First-principles data

Q: What does DFT-PBEsol give for the band of the umbrella of CH3 bonded to C (one mode per cell) at the reacting site after the step O-MoCl4* + AlEt3 → O-MoEtCl3* + AlEt2Cl (earlier: MoCl5 binds at O-H and loses Cl as HCl) on α-cristobalite SiO2(101) surface with 4.9 single silanol groups per nm² (1.6 nm² surface cell) (remark: not checked against measurements; another conformer than in r2SCAN+rVV10; the product may have lower forms)?
A: The out-of-plane IR intensity per cell is 3.8 km/mol.